Compound  Symmetry  Method  Nearest neighbours (Se–O) [Å]  Nearest neighbours (Co–O) [Å]  Nearest neighbours (Li–O) [Å]
LiCo(SeO4)2  C2/m  r2SCAN+U  1.60  1.94  1.98